Calculations on a C atom (in a molecule with no bond to the surface; bonded to 3 H and C; one of 3 alike) of intact adsorbed (2,4-dimethylpentadienyl)(ethylcyclopentadienyl)ruthenium on (101) face of alpha-cristobalite SiO2 carrying 4.9 hydroxyls per square nanometre as single silanols (coverage = 0.61/nm2) with r²SCAN ΔSCF on r²SCAN+rVV10 geometries (remark: not checked against measurements) yield a core-level C 1s binding-energy shift (relative to C bonded to 3 H and C in gaseous Ru(EtCp)(dmpd), 1.50 Å from its heavy neighbour) of -0.06 eV, an initial-state part of the C 1s shift (relative to C bonded to 3 H and C in gaseous Ru(EtCp)(dmpd), 1.50 Å from its heavy neighbour) of 0.55 eV and a final-state (screening) part of the C 1s shift (relative to C bonded to 3 H and C in gaseous Ru(EtCp)(dmpd), 1.50 Å from its heavy neighbour) of -0.61 eV.

With PBEsol ΔSCF on r²SCAN geometries, we obtain for substitutional O (O_C) in cubic diamond (C) (charge -2, atom: C with 3 C at 1.45 to 1.46 Å, 2.1 Å from the defect) (remark: such values missed their lab check) a change in carbon 1s binding energy from its perfect-crystal value of -5.48 eV.

With PBEsol ΔSCF on r²SCAN+rVV10 geometries, we obtain for a C atom (in C5H5Co; bonded to H, 2 C and Co; one of 5 alike) of the adsorbed product of the step Co(C5H5)(CO)* → Co(C5H5)* + CO* (earlier: CoCp(CO)2 dissociates at its bond to CO) on uncovered (110) face of molybdenum (coverage = 0.89/nm2) (remark: not checked against measurements; the product may have lower forms) a core-level C 1s binding-energy shift (relative to C bonded to H, 2 C and Co in gaseous CoCp(CO)2, after adding the adsorbate-free surface's work function) of -1.84 eV.

With r²SCAN ΔSCF, we obtain for a W interstitial (W_i) in 4H-SiC (4H polytype, charge 0, atom: C with 4 Si at 1.87 to 2.02 Å and 1 W at 2.33 Å, 2.3 Å from the defect) (remark: such values missed their lab check) a ΔEB(C 1s) relative to the same site in the perfect lattice of 0.42 eV, a C 1s XPS chemical shift vs. the mean of all carbon sites in the defect-free crystal of 0.45 eV, an initial-state C 1s binding-energy shift with respect to the corresponding site in the pristine crystal of 0.67 eV and a final-state contribution to the C 1s core-level shift relative to the same site in the perfect crystal of -0.25 eV.